{"compound": "W solute at the Cu(111)∥BLG coincidence-lattice interface", "system": "energetically most stable site, solute density 1 per 0.66 nm², commensurate at 12:13 surface cells, rotated through 16.1°, graphene lattice strained by -1.5% and -1.5%", "method": "r²SCAN+rVV10", "remark": "an idealized interface, with no sites tried inside the graphene", "nearest Cu neighbor distance of the W solute [Å]": 2.52, "Bader partial charge of the W impurity atom [e]": 0.62, "Hirshfeld magnetic moment of the W solute [μB]": 0.00, "Voronoi volume VV of solute W [Å^3]": 11.9}